1. MgInBi intermetallic in F-43m, neutral Bi-on-In antisite defect (Bi_In), 24-atom cell, μi = μi(pure element): DFT (PBEsol) (remark: doubtful) formation energy 0.5 eV
2. In2Al3N5 in C2, neutral N vacancy (next to 3 Al and 1 In), 30-atom cell, from the pure elements: r2SCAN+SOC (remark: doubtful: it includes the strain energy of another functional's geometry) formation energy 4.8 eV
3. SrLa3Al8 intermetallic in Cm, neutral La-on-Al antisite defect (La_Al) (site 1 of 4), 36-atom cell, μi = μi(pure element): AM05 (remark: doubtful: it includes the strain energy of another functional's geometry) formation energy 1.5 eV
4. CaOCl, neutral Cl-site vacancy (V_Cl) in a sheet, 24-atom cell, μi = μi(pure element): r2SCAN+D3(BJ)-ATM (remark: doubtful: it includes the strain energy of another functional's geometry) formation energy 2.8 eV